{"compound": "Cd4PbSTe4", "space_group": "R3m", "method": "TASK", "computed bandgap energy [eV]": 1.55}
{"compound": "ordered Zn0.8Cd0.2S0.6Te0.4", "space_group": "P1", "method": "r²SCAN", "hole effective mass m_h* harmonically averaged over directions [m₀]": 0.354, "highest Gamma-point phonon wavenumber of the calculated cell [cm⁻¹]": 302.3, "enthalpy of mixing ΔH_mix from the C2 end members Zn5S3Te2 and Cd5S3Te2 [meV/atom]": 7.944}
{"compound": "Rh2O3(II)-type In2O3", "system": "-0.75% uniaxial strain along [010]", "method": "GGA-PBEsol", "lowest zone-centre optic mode frequency (negative when imaginary) [cm⁻¹]": 91.76}
{"compound": "PdSi2", "space_group": "Pnnm", "method": "TM", "volume per atom [A^3/atom]": 15.4}
{"compound": "LaCu2GeSi", "space_group": "I4mm", "method": "r²SCAN", "lowest zone-centre optic mode frequency (negative when imaginary) [cm⁻¹]": 75.23}
{"compound": "Cl6CsInPb", "space_group": "P312", "method": "PBEsol+D3(BJ)", "electron effective mass m* [m₀]": 1.32}
{"compound": "Bi2CaHfO6", "space_group": "R3", "system": "-3.6% biaxial strain in the (0001) plane", "method": "BEEF-vdW", "energy difference ΔE with respect to the unstrained lattice [meV/atom]": 28.11, "average in-plane normal stress (+ tensile, − compressive) [GPa]": -8.125}
{"compound": "TaTiRu10", "space_group": "Imm2", "method": "GGA-PBEsol", "longitudinal wave velocity of the polycrystalline aggregate [km s⁻¹]": 6.377, "transverse acoustic velocity v_T in polycrystalline form [km s⁻¹]": 3.496, "Θ_D (elastic) [K]": 483.5}
{"compound": "V2W2CN", "space_group": "I-4m2", "method": "SevenNet-l3i5 (machine-learned potential)", "elastic constant C44 [GPa]": 62.19, "polycrystalline Poisson's ratio ν (Hill average)": 0.377, "longitudinal wave velocity of the polycrystalline aggregate [km s⁻¹]": 5.553, "transverse acoustic velocity v_T in polycrystalline form [km s⁻¹]": 2.470, "Θ_D (elastic) [K]": 365.8}
{"compound": "ordered InP0.4As0.6", "space_group": "R3m", "method": "PET-MAD-S 1.6 (machine-learned potential)", "ΔE_f [eV atom⁻¹]": -0.37}
{"compound": "BaIrRh", "space_group": "Imma", "method": "GGA-PBEsol", "remark": "without LO-TO splitting", "top zone-centre optical mode [cm⁻¹]": 187}
{"compound": "FeInZr2", "space_group": "P4/mmm", "method": "r²SCAN", "remark": "doubtful: it relaxed to a cell whose proportions differ from the given one's by over 8%", "average DOS within approximately ±0.2 eV of the Fermi level [states/eV per atom]": 0.480, "average Fermi velocity [10⁵ m/s]": 3.345, "spin polarisation near the Fermi level [%]": 25.31, "maximum site-projected spin moment [μ_B]": 2.053}